Calculated properties

| crystal | space group | system | method | remark | formation enthalpy [eV] |
|---|---|---|---|---|---|
| Al5P2As3 | Imm2 | neutral Al-on-As antisite (site 2 of 2), 30-atom cell, from the pure elements | PBE+D3 | doubtful: it includes the strain energy of another functional's geometry | 3.87 |